clean Co(0001), Cl atom (in Cl3Mo; bonded to Mo, and to Co of the surface; one of 2 alike) of the adsorbed product of the step MoCl4* → MoCl3* + Cl* (earlier: MoCl5 dissociates at its bond to Cl), θ = 1.19 nm⁻² by RPBE ΔSCF on r2SCAN+rVV10 geometries (remark: not checked against measurements; the product may have lower forms) -> chemical shift of the chlorine 2p3/2 binding energy relative to chlorine bonded to hydrogen in HCl vapour, corrected by adding the work function of the adsorbate-free surface -4.06 eV
non-crystalline HfO2 carrying 6.7 OH per nm² of surface, Cl atom (bonded to Si, and to Hf of the surface) of intact adsorbed SiCl4, θ = 0.84 nm⁻² by HSE06 ΔSCF on r2SCAN+rVV10 geometries (remark: not checked against measurements; one small patch, and a learned potential made the glass; at best metastable, as a reacted form is lower) -> Cl 2p3/2 core-level shift with respect to Si-bound Cl in gaseous SiCl4 -3.60 eV
bare W(110), Cl atom (in Cl4Ta; bonded to Ta) of reacted TaCl5 (split into Cl4Ta (on W) and Cl (on W)), coverage 0.88 per nm² by r2SCAN ΔSCF on r2SCAN+rVV10 geometries (remark: not checked against measurements; other products may be lower) -> Cl 2p3/2 XPS chemical shift (work function of the adsorbate-free surface added) from the average of the chemically distinct Cl atoms bonded to Ta in gas-phase TaCl5 -2.60 eV, initial-state part of the Cl 2p3/2 shift (relative to Cl bonded to Ta in gaseous TaCl5, the mean over its unlike such atoms, after adding the adsorbate-free surface's work function) -0.59 eV, final-state (screening) part of the Cl 2p3/2 shift (relative to Cl bonded to Ta in gaseous TaCl5, the mean over its unlike such atoms, after adding the adsorbate-free surface's work function) -2.01 eV
Ir(111)-(2×2) with 0.25 ML of O in fcc sites, Cl atom (bonded to Ir of the surface) of reacted WCl6 (split into Cl5W (on Ir and O) and Cl (on Ir)), θ = 0.98 nm⁻² by PBEsol ΔSCF on r2SCAN+rVV10 geometries (remark: not checked against measurements; other products may be lower) -> chemical shift of the chlorine 2p3/2 binding energy relative to chlorine bonded to tungsten in WCl6 vapour, corrected by adding the work function of the adsorbate-free surface -2.91 eV
p(2×1)-O/Mo(110) (0.5 ML, threefold hollow), Cl atom (bonded to Hf, and to 2 Mo of the surface) of intact adsorbed HfCl4, θ = 0.89 nm⁻² by r2SCAN ΔSCF on r2SCAN+rVV10 geometries (remark: not checked against measurements; at best metastable, as a reacted form is lower) -> chemical shift of the chlorine 2p3/2 binding energy relative to chlorine bonded to hafnium in HfCl4 vapour, corrected by adding the work function of the adsorbate-free surface -2.09 eV, Cl 2p3/2 XPS shift due to initial-state effects, relative to Hf-bound Cl in HfCl4 vapor, after adding the work function of the surface without adsorbate 0.49 eV, electronic relaxation part of the work-function-corrected chlorine 2p3/2 XPS shift vs. Cl attached to Hf in HfCl4 vapour (Φ of the adsorbate-free surface added) -2.58 eV
bare a-InGaZnO4 surface, Cl atom (bonded to Ta, and to Ga of the surface) of intact adsorbed TaCl5, θ = 0.86 nm⁻² by PBEsol ΔSCF on r2SCAN+rVV10 geometries (remark: not checked against measurements; one small patch, and a learned potential made the glass; partly dissociated, with a bond stretched by over 18%; a bond of the surface opens) -> ΔEb(Cl 2p3/2) relative to the Ta-bound Cl site in an isolated TaCl5 molecule (2.32 Å from its non-H neighbor) -0.20 eV
(111) face of TiN with a full O adlayer, one-third H-capped, occupying the positions of the missing next N layer, Cl atom (in Cl3Hf; bonded to Hf; one of 3 alike) of the adsorbed product of the step O-H* + HfCl4 → O-HfCl3* + HCl, θ = 1.08 nm⁻² by RPBE ΔSCF on r2SCAN+rVV10 geometries (remark: not checked against measurements; an idealized termination; the product may have lower forms) -> chemical shift of the chlorine 2p3/2 binding energy relative to chlorine bonded to hafnium in HfCl4 vapour, corrected by adding the work function of the adsorbate-free surface -4.11 eV
bare RuAl(110), Cl atom (in Cl3W; bonded to W; one of 2 alike) of reacted WCl5 (split into Cl3W (on Al and Ru) and 2 × Cl (on Al and Ru)), coverage 1.00 per nm² by RPBE ΔSCF on r2SCAN+rVV10 geometries (remark: not checked against measurements; other products may be lower) -> chemical shift of the chlorine 2p3/2 binding energy relative to chlorine bonded to hydrogen in HCl vapour, corrected by adding the work function of the adsorbate-free surface -4.02 eV
(111)-oriented CoSi2 with a bare surface ending in the atomic planes Si, Co, Si, Cl atom (bonded to Si and Co of the surface) of reacted MoCl5 (split into Cl3Mo (on Co and Si), Cl (on Co and Si) and Cl (on Si)), θ = 0.91 nm⁻² by RPBE ΔSCF on r2SCAN+rVV10 geometries (remark: not checked against measurements; other products may be lower) -> chemical shift of the chlorine 2p3/2 binding energy relative to chlorine bonded to hydrogen in HCl vapour, corrected by adding the work function of the adsorbate-free surface -3.55 eV
clean NiAl(110) slab, Cl atom (bonded to 2 Al and Ni of the surface) of reacted SOCl2 (split into OS (on Al and Ni) and 2 × Cl (on Al and Ni)), θ = 1.08 nm⁻² by PBEsol ΔSCF on r2SCAN+rVV10 geometries (remark: not checked against measurements; other products may be lower) -> chemical shift of the chlorine 2p3/2 binding energy relative to chlorine bonded to sulfur in SOCl2 vapour, corrected by adding the work function of the adsorbate-free surface -2.79 eV
clean (100) surface of silicon with p(2×2) ordering of buckled dimers, Cl atom (bonded to Si of the surface; one of 2 alike) of intact adsorbed InCl3, θ = 0.85 nm⁻² by HSE06 ΔSCF on r2SCAN+rVV10 geometries (remark: not checked against measurements; partly dissociated, with a bond stretched by over 18%; at best metastable, as a reacted form is lower) -> Cl 2p3/2 core-level shift with respect to In-bound Cl in gaseous InCl3 -1.82 eV
clean (100) surface of germanium with p(2×2) ordering of buckled dimers, Cl atom (in Cl3Si; bonded to Si; one of 3 alike) of reacted SiCl4 (split into Cl3Si (on Ge) and Cl (on Ge)), θ = 0.78 nm⁻² by HSE06 ΔSCF on r2SCAN+rVV10 geometries (remark: not checked against measurements; other products may be lower) -> Cl 2p3/2 core-level shift with respect to Si-bound Cl in gaseous SiCl4 -2.20 eV
clean (001)-oriented C54 TiSi2 surface, Cl atom (in AlCl3; bonded to Al, and to Ti of the surface; one of 3 alike) of reacted AlCl3 (inserted into a surface bond), θ = 0.64 nm⁻² by RPBE ΔSCF on r2SCAN+rVV10 geometries (remark: not checked against measurements; the thin slab distorts; the surface is metastable, as it has a lower form; other products may be lower) -> chemical shift of the chlorine 2p3/2 binding energy relative to chlorine bonded to aluminum in AlCl3 vapour, corrected by adding the work function of the adsorbate-free surface -3.38 eV
bare (010) surface of NiSi (space group Pnma, b < a and b < c), Cl atom (bonded to Si; one of 5 alike) of intact adsorbed Si2Cl6, θ = 0.89 nm⁻² by r2SCAN ΔSCF on r2SCAN+rVV10 geometries (remark: not checked against measurements; the thin slab distorts; the surface is metastable, as it has a lower form; at best metastable, as a reacted form is lower; a charge-transfer final state, so the main line may lie higher) -> chemical shift of the chlorine 2p3/2 binding energy relative to chlorine bonded to silicon in Si2Cl6 vapour, corrected by adding the work function of the adsorbate-free surface -0.97 eV, electronic relaxation part of the work-function-corrected chlorine 2p3/2 XPS shift vs. Cl attached to Si in Si2Cl6 vapour (Φ of the adsorbate-free surface added) -1.53 eV
(101)-oriented α-cristobalite SiO2 with surface concentrations of 2.4 × 10¹⁴ OSi(CH3)3/cm² and 2.4 × 10¹⁴ OH/cm², Cl atom (bonded to C of the surface; accepting an H bond from O) of reacted Cl2 (split into CH3Cl (with CH3 from the slab, with no bond to the surface) and Cl (on Si)), θ = 0.61 nm⁻² by HSE06 ΔSCF on r2SCAN+rVV10 geometries (remark: not checked against measurements; one of several forms of this termination; other products may be lower) -> Cl 2p3/2 CLS vs. Cl-bonded Cl in gas-phase Cl2 -2.80 eV
bare Rh(111), Cl atom (in ClMoO2; bonded to Mo) of the adsorbed product of the step MoO2Cl2 → MoO2Cl* + Cl*, coverage 1.01 per nm² by RPBE ΔSCF on r2SCAN+rVV10 geometries (remark: not checked against measurements; the product may have lower forms) -> chemical shift of the chlorine 2p3/2 binding energy relative to chlorine bonded to molybdenum in MoO2Cl2 vapour, corrected by adding the work function of the adsorbate-free surface -3.01 eV
clean Cu(111), Cl atom (bonded to Mo) of intact adsorbed MoCl5, θ = 1.14 nm⁻² by PBEsol ΔSCF on r2SCAN+rVV10 geometries (remark: not checked against measurements; a charge-transfer final state, so the main line may lie higher; may include a change of magnetic state) -> chemical shift of the chlorine 2p3/2 binding energy relative to chlorine bonded to hydrogen in HCl vapour, corrected by adding the work function of the adsorbate-free surface -5.03 eV
β-Si3N4(0001) with 6.0 NH2 and 6.0 NH per nm², Cl atom (in Cl2H3HfN2; bonded to Hf; accepting an H bond from N; one of 2 alike) of the adsorbed product of the step N-HfCl3* + N2H4 → N-HfCl2(NHNH2)* + HCl (earlier: HfCl4 binds at N-H and loses Cl as HCl), coverage 0.67 per nm² by r2SCAN ΔSCF on r2SCAN+rVV10 geometries (remark: not checked against measurements; the product may have lower forms) -> Cl 2p3/2 core-level shift with respect to Hf-bound Cl in gaseous HfCl4 -4.09 eV, initial-state contribution to the Cl 2p3/2 core-level shift relative to Cl bonded to Hf in gas-phase HfCl4 -3.10 eV, screening contribution to the Cl 2p3/2 binding energy shift with respect to Cl bound to Hf in gaseous HfCl4 -0.99 eV
Ru(0001)-(2×2) with 0.25 ML of O in hcp sites, Cl atom (in Cl3OW; bonded to W, and to Ru of the surface; one of 2 alike) of reacted WOCl4 (split into Cl3OW (on O and Ru) and Cl (on Ru)), θ = 0.99 nm⁻² by PBEsol ΔSCF on r2SCAN+rVV10 geometries (remark: not checked against measurements; other products may be lower) -> chemical shift of the chlorine 2p3/2 binding energy relative to chlorine bonded to tungsten in WOCl4 vapour, corrected by adding the work function of the adsorbate-free surface -2.06 eV
AlN(0001) with its top Al layer fully capped by NH2 and NH3 in a 3:1 ratio, Cl atom (bonded to Al of the surface; accepting 4 H bonds from N) of reacted Si2Cl6 (split into Cl5H2NSi2 (with NH2 from the slab, with no bond to the surface) and Cl (on Al)), θ = 1.00 nm⁻² by PBEsol ΔSCF on r2SCAN+rVV10 geometries (remark: not checked against measurements; the slab has an unscreened polarization field; other products may be lower) -> Cl 2p3/2 core-level shift with respect to Si-bound Cl in gaseous Si2Cl6 -3.45 eV
clean α-Al2O3(0001), Cl atom (bonded to Si, and to Al of the surface) of intact adsorbed SiMe3Cl, θ = 0.73 nm⁻² by r2SCAN ΔSCF on r2SCAN+rVV10 geometries (remark: not checked against measurements; at best metastable, as a reacted form is lower) -> Cl 2p3/2 binding energy shift relative to Cl bonded to Si in gas-phase trimethylchlorosilane 0.66 eV, initial-state part of the Cl 2p3/2 shift (relative to Cl bonded to Si in gaseous SiMe3Cl) 1.70 eV, final-state (screening) part of the Cl 2p3/2 shift (relative to Cl bonded to Si in gaseous SiMe3Cl) -1.04 eV
clean GaN(10-10) slab, Cl atom (bonded to Ga of the surface) of the adsorbed product of the step MoO2Cl2 → MoO2Cl* + Cl*, θ = 1.01 nm⁻² by HSE06 ΔSCF on r2SCAN+rVV10 geometries (remark: not checked against measurements; the product may have lower forms) -> Cl 2p3/2 core-level shift with respect to Mo-bound Cl in gaseous MoO2Cl2 -3.59 eV
clean InP(110) slab, Cl atom (in Cl3Hf; bonded to Hf; Cl-Hf 2.28 Å) of the adsorbed product of the step HfCl4 → HfCl3* + Cl*, θ = 0.68 nm⁻² by PBEsol ΔSCF on r2SCAN+rVV10 geometries (remark: not checked against measurements; the product may have lower forms) -> Cl 2p3/2 core-level shift with respect to Hf-bound Cl in gaseous HfCl4 -1.49 eV
bare MgO(100), Cl atom (bonded to Mo, and to Mg of the surface) of intact adsorbed MoO2Cl2, coverage 0.71 per nm² by HSE06 ΔSCF on r2SCAN+rVV10 geometries (remark: not checked against measurements; a bond of the surface opens) -> Cl 2p3/2 core-level shift with respect to Mo-bound Cl in gaseous MoO2Cl2 -3.33 eV